Al<sub>2</sub>GaInSb<sub>4</sub> (space group I-4) by PBEsol → lowest optical phonon at the zone centre (negative if imaginary) 49.34 cm⁻¹
Mg$_{4}$As$_{2}$O (space group I4/mmm) by LDA → lowest optical phonon at the zone centre (negative if imaginary) 119.9 cm⁻¹, mean electronic relative permittivity 9.261, long-wavelength refractive index (mean over directions) 3.043
zinc-blende SiGe, +2.25% [110] uniaxial strain by HSE06 → lowest optical phonon at the zone centre (negative if imaginary) 412.1 cm⁻¹
Rh2O3(II)-type indium sesquioxide by r2SCAN+D3(BJ)-ATM → lowest optical phonon at the zone centre (negative if imaginary) 95.97 cm⁻¹, mean electronic relative permittivity 4.652, long-wavelength refractive index (mean over directions) 2.157; vs lab value: In2O3 (Ia-3): electronic permittivity 4.08 (single crystal), refractive index 1.958
CaBi$_{2}$O$_{6}$ (space group P-31m) by PBEsol+D3(BJ) → lowest optical phonon at the zone centre (negative if imaginary) 52.29 cm⁻¹
Rb$_{2}$Cu$_{2}$HfS$_{4}$ (space group C222), -1.5% [001] uniaxial strain by r²SCAN → lowest optical phonon at the zone centre (negative if imaginary) 51.90 cm⁻¹
BaPdAgZn (space group R3m) by MACE-MPA-0 (machine-learned potential) → lowest optical phonon at the zone centre (negative if imaginary) 47.09 cm⁻¹
KLiCdSe2 (space group P3m1) by PBEsol → lowest optical phonon at the zone centre (negative if imaginary) 60.27 cm⁻¹